DFT results

When a defect pair of a substitutional Be impurity and a substitutional O impurity (Be_C–O_C) in cubic diamond (C) (charge +1, spin 1/2, about Cs symmetry, nucleus: Be with 3 C at 1.63 to 1.75 Å and 1 O at 1.64 Å, part of the defect, 1.75 Å from the atom with the most spin) is calculated with r²SCAN on HSE06 geometries, the isotropic part of the beryllium-9 hyperfine coupling tensor is 3.49 MHz, the axial hyperfine constant (A∥ − a_iso)/2 of the ⁹Be nucleus is -3.14 MHz, the quadrupole interaction constant eQV_zz/h for ⁹Be is -1.84 MHz and the spin density integrated over the atom's Voronoi cell is 0.093 electrons.
We ran PBEsol on HSE06 geometries on a defect pair of Be replacing Ga and a Ga vacancy defect (Be_Ga–Vac_Ga) in β-Ga2O3 (charge -1, spin 1/2, on the Ga site with 4 O at a mean 1.84 Å and the Ga site with 6 O at a mean 2.00 Å, about C1 symmetry, nucleus: Be with 3 O at 1.54 to 1.61 Å, part of the defect, 4.51 Å from the atom with the most spin) (remark: this charge is never the stable one; the ground state is unsure) and found that its isotropic part of the beryllium-9 hyperfine coupling tensor is 0.02 MHz, its axial hyperfine constant (A∥ − a_iso)/2 of the ⁹Be nucleus is -0.18 MHz, its quadrupole interaction constant eQV_zz/h for ⁹Be is 1.95 MHz and its spin density integrated over the atom's Voronoi cell is 0.000 electrons.